According to r²SCAN, a W3Ta2Si10(151) slab in No. 12 has a surface energy per unit area of 2.2 J m⁻².

According to r2SCAN+rVV10, a Cd2HgMg3Sb12(71-1) slab in No. 5 has a surface energy per unit area of 0.5 J m⁻².

At the r²SCAN level, the (103) surface of BeAlRhSe4 in Imma (remark: may be polar) shows a surface energy per unit area of 0.7 J m⁻².

At the r²SCAN level, an Al2IrRe2(107) slab in No. 139 shows a surface energy per unit area of 2.8 J m⁻².

According to r²SCAN, the (13-3) surface of Na3Mg3Sc3TeSe8 in Cm has a surface energy per unit area of 0.5 J m⁻².

At the r²SCAN level, a PbRa2(001) slab in No. 62 shows a surface energy per unit area of 0.4 J m⁻².

According to r²SCAN, a Sn2Rb2O3(100) slab in No. 134 has a surface energy per unit area of 0.5 J m⁻².

At the r²SCAN level, a ramsdellite-type titanium dioxide(100) slab shows a surface energy per unit area of 0.7 J m⁻². Experimentally, TiO2 (rutile, P42/mnm) has a mean surface energy of 2.2 J/m² (calorimetry).

At the r²SCAN level, the (23-1) surface of Sr3Mg2CdZn3Sb6 in P2/m shows a surface energy per unit area of 0.5 J m⁻².

According to r²SCAN, the (0001) surface of Mo2Zn3Ga in P63/mmc has a surface energy per unit area of 1.7 J m⁻².

At the r2SCAN+rVV10 level, a Sn2Li2S3(10-1) slab in No. 12 shows a surface energy per unit area of 0.4 J m⁻².

At the r²SCAN level, a Ta7BiO19(0001) slab in No. 188 shows a surface energy per unit area of 1.6 J m⁻².

According to r²SCAN, a Ru3Ti2Sc(213) slab in No. 123 has a surface energy per unit area of 2.7 J m⁻².

According to PBEsol, a RhDy2Li(100) slab in No. 225 has a surface energy per unit area of 0.9 J m⁻².

According to r²SCAN, a Pr2BC2(103) slab in No. 139 has a surface energy per unit area of 1.3 J m⁻².

According to r2SCAN+rVV10, a Hg3SeS2(010) slab in No. 62 has a surface energy per unit area of 0.2 J m⁻².

At the r²SCAN level, an In2PtSr2As3(10-11) slab in No. 187 shows a surface energy per unit area of 0.8 J m⁻².

According to r²SCAN, a fluorite-type Ga2Au(110) slab has a surface energy per unit area of 0.8 J m⁻².

At the r²SCAN level, a Zr2YN3(110) slab in No. 123 shows a surface energy per unit area of 1.3 J m⁻².

At the r²SCAN level, a ReMo2W(331) slab in No. 225 shows a surface energy per unit area of 3.3 J m⁻².

At the r2SCAN+rVV10 level, an InGe2P(100) slab in No. 31 shows a surface energy per unit area of 1.0 J m⁻².

According to r2SCAN+rVV10, an ordered In0.5Ga0.5S(101) slab in No. 62 has a surface energy per unit area of 0.6 J m⁻².

According to r²SCAN, the (103) surface of MnAg3 in P4/mmm has a surface energy per unit area of 1.1 J m⁻².

At the r2SCAN+rVV10 level, a BeGeN2(010) slab in No. 26 shows a surface energy per unit area of 1.5 J m⁻².

At the r²SCAN level, the (100) surface of Li2Cu4TaVS8 in P-42m shows a surface energy per unit area of 0.5 J m⁻².

According to r²SCAN, a BiDy3K4S8(01-12) slab in No. 166 has a surface energy per unit area of 0.4 J m⁻².

At the r2SCAN+U level, a MnLi2F4(210) slab in No. 91 shows a surface energy per unit area of 0.6 J m⁻².

According to r²SCAN, the (2-1-13) surface of Ca2SnGeO6 in R3 has a surface energy per unit area of 1.1 J m⁻².

According to r²SCAN, an Ir2Ba3O9(0001) slab in No. 194 has a surface energy per unit area of 0.5 J m⁻².

At the r²SCAN level, a BiCu3La3Sb3(11-20) slab in No. 161 shows a surface energy per unit area of 1.0 J m⁻².

At the r2SCAN+rVV10 level, a MoB2S4(0001) slab in No. 166 shows a surface energy per unit area of 0.2 J m⁻².

At the r²SCAN level, a Sn2Co3Ge(10-10) slab in No. 191 shows a surface energy per unit area of 1.1 J m⁻².